| Compound | Symmetry | Theory | Remark | Electronic permittivity | measured |
|---|---|---|---|---|---|
| yttrium aluminum garnet (YAG) | - | revPBE+D3 | - | 3.61 | electronic permittivity 3.5 (garnet) |
| α-potassium nitrate | - | PBE0 | - | 1.98 | - |
| seligmannite PbCuAsS<sub>3</sub> | - | r2SCAN+D3 | - | 8.78 | - |
| fluorite-type SrCl2 | Fm-3m | DFT-PBEsol | - | 3.02 | electronic permittivity 2.72 (fluorite) |
| orthorhombic BaY<sub>2</sub>ZnO<sub>5</sub> | Pnma | PBE+D3 | - | 4.55 | - |
| α-Bi<sub>2</sub>O<sub>2</sub>(SeO<sub>3</sub>) | - | RPBE | it relaxed far from the starting structure | 4.38 | - |
| CaGa2O4 | Pna21 | r2SCAN+D3 | - | 3.30 | - |
| α-beryllium oxide | - | BLYP | - | 3.02 | electronic permittivity 3 (optical dielectric constant) |